| Crystal | Space group | Theory | Calculated minimum direct gap minus fundamental gap with the modified Becke–Johnson potential [eV] |
|---|---|---|---|
| As2 Ga4 O9 | Pbam | mBJ | 0.00 |